{"compound": "CsScO2", "space_group": "P4/nmm", "system": "on the lattice of RbScO2", "method": "r2SCAN-L", "theoretical bandgap energy [eV]": 3.46}
{"compound": "monoclinic Pb3S2Br2", "space_group": "C2/m, No. 12", "method": "PBEsol", "remark": "doubtful", "mean high-frequency relative permittivity": 7.905, "long-wavelength index of refraction (isotropic average)": 2.812}
{"compound": "SrCd3S4", "space_group": "P4/mmm", "method": "PBEsol", "bulk modulus [GPa]": 70}
{"compound": "SrAs2O6", "space_group": "C2/m", "method": "r2SCAN+D3(BJ)-ATM", "enthalpy of formation [eV per atom]": -1.80}
{"compound": "rhombohedral Nb2W5", "space_group": "R-3m, No. 166", "system": "(0001) plane strained biaxially by -0.5%", "method": "r²SCAN", "length of lattice vector a [angstrom]": 4.503, "c-axis length [angstrom]": 19.54, "ρ_calc [g/cc]": 16.05, "avg. NN distance rNN [angstrom]": 2.739, "d_min(Nb–first shell) [angstrom]": 2.762, "longest Nb–X distance (X = first-shell neighbor) [angstrom]": 2.838}
{"compound": "tetragonal Rb3KNa4S4", "space_group": "I4mm, No. 107", "method": "DSH", "theoretical bandgap energy [eV]": 4.70}
{"compound": "cubic TaRuCoMg", "space_group": "F-43m, No. 216", "method": "r²SCAN", "enthalpy of formation [eV per atom]": -0.24}
{"compound": "tetragonal ordered Mg0.2Zn0.8O", "space_group": "I-4m2, No. 119", "method": "MS-PBEl", "hole effective mass (harmonic mean over directions) [m₀]": 0.688}